crystal; symmetry; theory; bulk modulus [GPa]
orthorhombic C4H4BaO6; P212121, #19; r²SCAN+rVV10; 44
trigonal Y6Ge3S14; P3, #143; r²SCAN; 60
hexagonal InZr4C2Sb; P-6m2, #187; r²SCAN; 132
Fe2NiPd6; Fmmm; r²SCAN; 182